[transition-state theory with Eckart tunneling on PW6B95-D3(BJ)//ωB97X-D3(BJ)] the gas-phase ligand exchange Rh(CH2CHCH2)3 + SiH2I2 → Rh(CH2CHCH2)2I + SiH2ICH2CHCH2 (remark: not checked against measurements): log10 k_HPL at 100 °C (k in cm³/molecule/s) = -18.9, log10 k_HPL at 200 °C (k in cm³/molecule/s) = -18.4, log10 k_HPL at 300 °C (k in cm³/molecule/s) = -18.0, log10 k_HPL at 400 °C (k in cm³/molecule/s) = -17.7
[PBE0-D3(BJ)//ωB97X-D3(BJ)] ion-pair dissociation of gaseous B(PH3) into B⁻ and PH3⁺ by electron impact (remark: not checked against measurements; a ground state's spin is unsure): thermochemical threshold at 0 K = 9.95 eV
[DD-r²SCAN] wurtzite AlN, complex of germanium substituting for aluminum and interstitial hydrogen, in its lowest form at each charge (remark: not checked against measurements): minimum principal component of the elastic dipole tensor for q = 0 (positive = expansive) = 2.5 eV, middle principal value of the elastic dipole tensor Pij at q = 0 (positive = expands the crystal) = 2.9 eV, maximum eigenvalue of the elastic dipole tensor Pij for q = 0 (positive = expansive) = 8.8 eV
[DFT-r2SCAN] V_O near the a-Al2O3/bixbyite-In2O3(001) interface, 7.3 Å into the bixbyite In2O3 from interface 1, at a site bonded to 4 In, Fermi level at the VBM of bixbyite In2O3, against O2 molecules (remark: one site in one model; not converged with the cell's size; not checked against measurements): E^f (q = +2) = 0.37 eV
[ωB97M-V/SMD//B3LYP-D4] the aqueous oxidation of the Si-H bond of Si(GeH3)(SiH3)2-H (a cluster model of SiGe) by HO2⁻, 3 further explicit waters, etchant at 1 mol/L, an alternative to the lowest path found, one-step oxidation (remark: this method missed its lab check; probably too high, as this functional overestimates saddles with a long O-O bond): activation free energy at 25 °C (largest rise from the reactants or any earlier minimum) = 100.0 kJ/mol
[DFT-HSE06] HfO2 on In2O3 (both amorphous), O atom (bonded to 3 In at 2.08 to 2.17 Å; 6.4 Å into the amorphous In2O3 from the interface) in a stack (remark: one small model of the interface): IAO partial charge on O in the ground state = -0.82 e
[RPBE//r²SCAN+rVV10] bare hexagonal La2O3(0001), reaction La* + HCOOH(g) → La(HCOO)* + H* (on O) at a top La atom (originally bonded to 6 O), 1.20 nm² cell (remark: not checked against measurements): reaction energy of the ligand uptake step = -1.04 eV
[DFT-r2SCAN] near-interface O vacancy with both H and F added, for a-Al2O3 on a-InGaZnO4, 0.4 Å into the amorphous Al2O3 from interface 2 (remark: one site in one model; includes a wider rearrangement of the stack; not checked against measurements): binding energy (positive if bound) relative to a free H atom and a free F atom (charge +1 before and after) = 8.83 eV, binding energy (positive if bound) relative to a free H atom and a free F atom (charge 0 before and after) = 8.93 eV
[DFT (LDA)] zinc blende GaN with Ti on 12.5% of the cation sites and compensating vacancies on 4.17% of the cation sites, stress-free, one quasi-random Ga40Ti6N48 cell (remark: not checked against measurements): a-axis lattice parameter = 4.470 Å
[DFT (LDA)] sphalerite-type Al0.75Sc0.25N with In occupying 12.5% of the cation sublattice, stress-free, one quasi-random Al30Sc12In6N48 cell (remark: not checked against measurements): a-axis lattice parameter = 4.528 Å
[transition-state theory with Eckart tunneling on r²SCAN-D4//ωB97X-D3(BJ)] bimolecular gas-phase exchange MoO2F2 + Zn(C2H5)2 → MoO2(C2H5)F + Zn(C2H5)F (remark: not checked against measurements; a lower saddle may exist; overstated, as the saddle lies below the reactants): log10 k_HPL at 100 °C (k in cm³/molecule/s) = -13.7, log10 k_HPL at 200 °C (k in cm³/molecule/s) = -14.1, log10 k_HPL at 300 °C (k in cm³/molecule/s) = -14.3, log10 k_HPL at 400 °C (k in cm³/molecule/s) = -14.4
[HSE06 + Boltzmann transport with a constant mean free path] barium aluminum silicide BaAl2Si2 (space group #63), r2SCAN structure, axes a < c < b (remark: the same calculation in r2SCAN missed its lab check): apparent carrier density 1/(e·abs(⟨RH⟩)) at 295 K = 0.572 ×10²² cm⁻³, μH(295 K) per nm of mean free path = 1.75 cm²/(V s)
[ωB97M(2) with measured sublimation enthalpies and rev-vdW-DF2's formation energy of the solid] reaction 3 Ir(Me-amd)(CO)2(g) + 5/2 Si2H6(g) → Ir3Si5(s) + 3 CH3CHNCH3(g) + 3 HCN(g) + 6 CO(g) + 9 H2(g), Me-amd: N,N'-dimethylacetamidinate (remark: the same calculation in ωB97M-V missed its lab check): reaction enthalpy at 298 K = 1.85 eV
[harmonic transition-state theory on RPBE//rev-vdW-DF2] elementary step SiClN(CH3)2* → SiN(CH3)2* + Cl* at the Si/Ti-terminated (0001) surface of Ti5Si3 (remark: the program warned about an electronic state; its magnetic state may differ from rev-vdW-DF2's): log10(k1/s⁻¹), forward step, T = 200 °C = 2.8, log10(k1/s⁻¹), forward step, T = 300 °C = 4.6, log10(k1/s⁻¹), forward step, T = 400 °C = 5.9, log10 kb (s⁻¹ per site, unit coverages) at 300 °C = -2.5
[DFT-r2SCAN] N on O's site in amorphous In-Ga-Zn oxide (In:Ga:Zn = 2:1:2), at an O site originally bonded to Zn at 1.96 Å, In at 2.10 Å, In at 2.18 Å, In at 2.33 Å (remark: a learned potential made the glass; not checked against measurements, and a related check on crystals missed; a single hole may be bound too weakly; one site in one model; may include the glass's own relaxation): (0/1−) charge transition level below the CBM = 0.22 eV, acceptor ionization energy (0/1−) = 1.06 eV
[r²SCAN-D4//ωB97X-D3(BJ)] bimolecular gas-phase exchange SiHCl3 + Al(CH3)3 → SiHCl2CH3 + Al(CH3)2Cl (remark: not checked against measurements): enthalpy of reaction at 298 K = -94.8 kJ/mol